At the r²SCAN+rVV10 level, NaCuO2 (space group Cmcm) shows a magnetization M of 0.00 Bohr magnetons per atom.